First-principles data

## NaTl4O2I (C2/c, monoclinic)
r2SCAN+rVV10 results
bulk modulus B0: 18 GPa